a T-phase (P42/nmc) ZrO2 (101) film with 6 layers of metal ions and vacuum on both sides (indexed on a 3.6 × 3.6 × 5.2 Å cell, 2 H2O adsorbed on each face, 1 Sr substituting for Zr and 1 O vacancy per 45 Å² cell, dopants in the central layers) was studied in LDA on r2SCAN+rVV10 geometries (remark: not checked against measurements; includes a rearrangement of a face; sensitive to the arrangement of H), where its absolute value of the change in the vacuum potential jump on dopant incorporation equals 0.15 eV.